Computed values

[r2SCAN+rVV10] Sc₂GeSb₂Te₇ (P3̄m1), Bi replacing Te (Bi(Te)) (next to 3 Sc), substituted fraction x = 1/21 (remark: doubtful: the moment doesn't fit the electron count, so bands are partly filled on this k-mesh): total spin moment ms of the cell = 0.777 μB, maximum local spin moment = 0.150 μB
[PBEsol] Fe₅O₈ (C2/m): net spin moment = 1.08 μ_B/atom
[PBEsol] ordered HgSe₀.₂Te₀.₈ (I4̄), (100) slab, 5.1 Å slab: E_surf = 0.28 J/m²
[N12] H₂MnOCl₂ (Pnma), (100) slab, 4.4 Å slab: EA = 3.88 eV
[PBEsol] Th2Pd2In (P4/mbm): D(E) averaged from about 0.2 eV below to about 0.2 eV above EF = 0.750 states/eV per atom, polycrystalline shear modulus in the Voigt-Reuss-Hill approximation = 35.99 GPa, Hill-averaged Young's modulus = 97.58 GPa, elastic modulus C11 = 150.1 GPa, elastic modulus C12 = 82.56 GPa, elastic modulus C13 = 100.2 GPa
[MS0] BeCN₂ (I4̄2d): calculated largest energy gap near the Fermi level = 5.159 eV, calculated occupied-unoccupied gap = 5.159 eV
[r2SCAN+rVV10+SOC] Na₄Ag₂SbBi (Amm2), neutral Bi-on-Na antisite defect (Bi(Na)) (site 2 of 2), vs. pure elements, 32 atoms/cell (remark: doubtful: it includes the strain energy of another functional's geometry): E_form = 1.42 eV
[r2SCAN] SrAl (Cmcm), neutral interstitial O atom (Oᵢ), periodic cell with 32 atoms: D(E) averaged from about 0.4 eV below to about 0.4 eV above EF = 0.631 states/eV per atom
[r2SCAN+SOC] IrRh (Pmmn): D(E) averaged from about 0.2 eV below to about 0.2 eV above EF = 1.049 states/eV per atom
[r2SCAN] CaScCu₂Ga₂ (P3̄m1), (112̄0) slab, 4.3 Å slab: D(E) averaged from about 0.2 eV below to about 0.2 eV above EF = 0.509 states/eV per atom
[LDA] BaAg₃In, (100)-oriented film, roughly 8 angstroms thick: workfunction = 3.84 eV
[r2SCAN] Sc₃Cu₂Al (P4/mmm), (101) slab, 9.2 Å slab: workfunction = 3.59 eV
[PET-OMat-S (machine-learned potential)] Ca₂Mg₃Y (P4/mmm): frequency of the lowest Γ-point optical mode (negative values denote imaginary frequencies) = 85.41 cm^-1
[PBEsol] FeSi (Pm3̄m), Ir replacing Si (Ir(Si)), substituted fraction x = 1/16: D(E) averaged from about 0.4 eV below to about 0.4 eV above EF = 0.612 states/eV per atom
[OFR2] TiAl3 (I4/mmm), Cd substituting for Ti (site 2 of 2), 12.5% Cd: D(E) averaged from about 0.4 eV below to about 0.4 eV above EF = 0.357 states/eV per atom
[PBEsol] SrCu2O3 (Pmmn): length of lattice vector a = 3.922 angstrom, b-axis length = 11.44 angstrom, length of lattice vector c = 3.500 angstrom, density = 5.559 g/cm^3, average nearest-neighbour interatomic distance = 2.007 angstrom, average distance from Sr to its 8 nearest neighbors = 2.623 angstrom
[r2SCAN+rVV10] TiTaAl (P63/mmc), (10-10) surface, 15.8 Å film: D(E) averaged from about 0.2 eV below to about 0.2 eV above EF = 0.611 states/eV per atom
[HSE06] half-Heusler MgPdSb, (110) slab, 15.5 Å slab (remark: doubtful: it includes the strain energy of another functional's geometry): E_surf = 0.93 J/m²
[r2SCAN] Sc₃PdAg₂ (P4/mmm), (110) slab, 9.4 Å slab: average nearest-neighbour interatomic distance = 2.789 angstrom, vertical distance between the film's topmost and bottommost nuclei = 7.295 angstrom, minimum distance between any two atoms = 2.666 angstrom
[HSE06] EuPt₂ (Fd3̄m), Co replacing Pt (Co(Pt)), substituted fraction x = 1/16: D(E) averaged from about 0.4 eV below to about 0.4 eV above EF = 0.451 states/eV per atom, spin polarisation near the Fermi level = 18.50 %, maximum local spin moment = 7.019 μB
[MS-PBEl] ScZr₂P (Cmcm): D(E) averaged from about 0.2 eV below to about 0.2 eV above EF = 0.937 states/eV per atom
[r2SCAN] CrAlF₆ (P3̄1c), In replacing Al (In(Al)), substituted fraction x = 1/6: substitution energy = 4.54 eV
[r2SCAN] TiNiC (P-62m), neutral C vacancy (next to 3 Ni and 6 Ti), 27-atom cell: D(E) averaged from about 0.4 eV below to about 0.4 eV above EF = 0.547 states/eV per atom
[SevenNet-l3i5 (machine-learned potential)] TiCoSn (Pnma) (remark: without LO-TO splitting): highest optical phonon frequency at Γ = 268 cm^-1
[r2SCAN+rVV10] NiCu₃ (P4/mmm), (110) slab, 3.5 Å slab: E_surf = 2.21 J/m²
[HISS] Ta₃Mo₁₃ (Pm3̄m): average volume per atom = 15.7 A^3/atom
[PET-OMat-S (machine-learned potential)] Pb₄SSe₂Te (R3m): frequency of the lowest Γ-point optical mode (negative values denote imaginary frequencies) = 17.89 cm^-1
[r2SCAN-L] Co₄In₄Sn₂BiSb (Pm): D(E) averaged from about 0.4 eV below to about 0.4 eV above EF = 0.748 states/eV per atom
[PBEsol] Pd₅AuAg₂ (Pbam), neutral Au-on-Pd antisite defect (Au(Pd)) (site 1 of 3), periodic cell with 32 atoms: D(E) averaged from about 0.4 eV below to about 0.4 eV above EF = 0.859 states/eV per atom
[PBEsol] TiSiC₂ (P4̄m2), As replacing C (As(C)), substituted fraction x = 1/16: calculated largest energy gap near the Fermi level = 0.343 eV, calculated occupied-unoccupied gap = 0.000 eV
[PBEsol] pyrochlore La₂Sn₂O₇, C replacing O (C(O)) (next to 2 Sn), substituted fraction x = 1/28: total spin moment ms of the cell = 2 μB
[HSE06] Ta₅MoN₆ (P31m), C replacing N (C(N)) (next to 5 Ta), substituted fraction x = 1/18: substitution energy = 0.81 eV